First-principles data

* amorphous InGaZnO$_{4}$ generated with a cooling rate of 3 K/ps, Ga atom (bonded to 4 O; 2.28 Å from the defect) at interstitial H (charge -1; as a hydroxyl; nearest metals Ga at 2.3 Å, Ga at 2.5 Å, In at 2.7 Å, In at 2.9 Å and Ga at 2.9 Å): HSE06 on r²SCAN geometries (remark: such values missed their lab check; a learned potential made the glass; it may ionize in a larger cell; metals trap two of the electrons, and in HSE06 such forms are almost never as stable as charge +1; includes a lasting rearrangement of the glass) C_Q(⁷¹Ga) -22.3 MHz